DFT results

Crystal & System & Functional & Remark & ¹⁷O quadrupole coupling C_Q (eQV_zz/h) [MHz] \\
\hline
amorphous InGaZnO4 (cooled at 270 K/ps) & O atom (bonded to 1 In and 2 Ga; 3.79 Å from the defect) at interstitial H (charge +1; as a hydroxyl; nearest metals Zn at 2.2 Å, Ga at 2.4 Å, Zn at 2.6 Å, Zn at 2.7 Å and In at 2.7 Å) & HSE06 on r²SCAN geometries & such values missed their lab check; a learned potential made the glass & 4.15 \\